Computed values

- saddle point for the gas-phase MoOCl₄ + PH₃ → MoO(PH₂)Cl₃ + HCl protonolysis reaction, singlet path: ωB97X-D3(BJ) H-Cl distance (forming bond) 1.60 Å, H-Cl Mayer bond order (forming bond) 0.42
- saddle point for the gas-phase Ta(OH)Cl₄ + H₂O → Ta(OH)₂Cl₃ + HCl protonolysis reaction, singlet path: ωB97X-D3(BJ) H-Cl distance (forming bond) 1.40 Å, H-Cl Mayer bond order (forming bond) 0.71
- saddle point for the gas-phase MoO(OH)₂Cl₂ + H₂O → MoO(OH)₃Cl + HCl protonolysis reaction, singlet path: ωB97X-D3(BJ) H-Cl distance (forming bond) 1.44 Å, H-Cl Mayer bond order (forming bond) 0.66